First-principles data

| crystal | symmetry | case | theory | result |
|---|---|---|---|---|
| WMoTi4Se2Te10 | Cm, monoclinic | -1% [010] uniaxial strain | r2SCAN+rVV10 | largest Te–ligand distance in the first coordination shell 2.798 Å; ⟨ε⊥⟩ 0.303 % |
| Zr2N2Te | Immm, orthorhombic | - | HSE06 | largest Te–ligand distance in the first coordination shell 2.983 Å |
| Sr2Ca4SeTe5 | C2/m | +2% uniaxial strain along [010] | HSE06 | largest Te–ligand distance in the first coordination shell 3.310 Å; ⟨ε⊥⟩ -0.513 % |
| Pd2TeSeS2 | P1 | +1% biaxial strain in the (001) plane | r2SCAN | largest Te–ligand distance in the first coordination shell 2.594 Å; ε⊥ (normal to the (001) plane) -1.710 % |